First-principles data

AM05 run on monoclinic NaLiO2 (Cm) (remark: doubtful: the cell and its end members may not have kept one structure) finished: energy of mixing ΔE_mix (reference states: LiO and NaO, both in space group C2/m) = 5.776 meV atom⁻¹